Simulation summary

crystal	case	theory	remark	result
vacuum-separated HfO2 (010) slab containing 5 cation layers and constructed from the monoclinic structure (space group P21/c)	nothing adsorbed on either face	r2SCAN+rVV10	not checked against measurements	average bond length d_avg of surface O coordinated to 2 metal atoms 1.98 Å; mean QTAIM charge of surface O with 2 nearest-neighbour cations -1.24 e; average bond length d_avg of surface O coordinated to 4 metal atoms 2.21 Å; mean QTAIM charge of surface O with 4 nearest-neighbour cations -1.37 e
a free-standing (101) film of 2 cation layers cut from rutile (P42/mnm) SnO2	bare	r2SCAN+rVV10	not checked against measurements	average bond length d_avg of surface O coordinated to 2 metal atoms 1.97 Å; mean QTAIM charge of surface O with 2 nearest-neighbour cations -1.19 e; average bond length d_avg of surface O coordinated to 3 metal atoms 2.11 Å; mean QTAIM charge of surface O with 3 nearest-neighbour cations -1.28 e
free-standing ZrO2 slab (parent phase: polar orthorhombic Pca21, orientation: (011), cation layers: 6)	polar axis along c, clean surfaces	r2SCAN+rVV10	not checked against measurements; it may have no barrier to the lower form; only metastable	average bond length of 2-fold coordinated O at the positive polar surface 2.01 Å; mean net Bader charge of O coordinated to 2 metal atoms at the positive polar face -1.26 e; average bond length of 3-fold coordinated O at the positive polar surface 2.16 Å; mean net Bader charge of O coordinated to 3 metal atoms at the positive polar face -1.34 e